Calculated properties

Zr4CrZn3 (P4/mmm), (110) surface, 11.6 Å film by HISS -> magnetic moment 0.05 μB/atom
RhPd, slab model of the (0001) surface, about 9 Å thick ({0001} on the underlying hexagonal axes) by r²SCAN -> work function 5.09 eV